crystal & symmetry & case & theory & d_min(Hf–Hf) [Å] \\
\hline
ordered Hf₀.₂₅Zr₁.₇₅S & Cmc2₁, orthorhombic & large pair separation & r2SCAN meta-GGA & 6.271 \\